Simulation summary

LaMoO3 (space group Pnma), temperature: 300, grain: 50
functional: r2SCAN+U
remark: without scattering by spins
phonon thermal conductivity κph in the direction where it is highest, from the Boltzmann equation with r2SCAN+U at 300 K: 5.41 W m-1 K-1
average κL at 300 K without isotope scattering (r2SCAN+U, phonon BTE): 5.29 W m-1 K-1
lattice thermal conductivity along the a axis at 300 K from the Boltzmann transport equation with r2SCAN+U: 5.30 W m-1 K-1
r2SCAN+U phonon thermal conductivity in the b direction at 300 K from the Boltzmann transport equation: 5.02 W m-1 K-1
c-axis lattice thermal conductivity at 300 K from the Boltzmann transport equation with r2SCAN+U: 5.41 W m-1 K-1